Calculated properties

With PBEsol, we obtain for a random distribution of H on the C sublattice of hexagonal tungsten carbide in P-6m2 (defect-to-lattice-site ratio 2.9:100, corresponding to 6% of the carbon positions) a root mean square deviation (RMSD) of atomic positions from the lattice sites of 0.03 Å and a largest principal strain against the perfect crystal at equal volume (in any cell, uncertain by up to 2 points) of 0.4 %.
With PBEsol, we obtain for atomic site-swapping disorder in cubic Mo3Al in Pm-3n (long-range atomic order 0.89, ordered limit 1, random limit 0) a root mean square deviation (RMSD) of atomic positions from the lattice sites of 0.02 Å and a largest principal strain against the perfect crystal at equal volume (in any cell, uncertain by up to 2 points) of 0.1 %.
With PBEsol, we obtain for randomly located carbon interstitial defects (C_i) in cubic nickel monoaluminide in Pm-3m (11.8 per 100 lattice sites, initial site selected by a machine-learning potential) (remark: the interstitials may not be on their most stable site; many interstitials left their starting site; many defects may have changed form on relaxing; a cell changed shape, which a film might not allow) a root mean square deviation (RMSD) of atomic positions from the lattice sites of 0.32 Å, a largest principal strain against the perfect crystal at equal volume (in any cell, uncertain by up to 2 points) of 3.4 %, an average number of Al neighbors per interstitial atom of 3.8 and an average number of Ni neighbors per interstitial atom of 2.4.
With PBEsol, we obtain for a random distribution of Al on the Nb sublattice of tetragonal niobium trialuminide in I4/mmm (DO22 structure, 12.0 defects/100 lattice sites = 48% of Nb positions) (remark: a cell changed shape, which a film might not allow) a root mean square deviation (RMSD) of atomic positions from the lattice sites of 0.08 Å and a largest principal strain against the perfect crystal at equal volume (in any cell, uncertain by up to 2 points) of 4.5 %.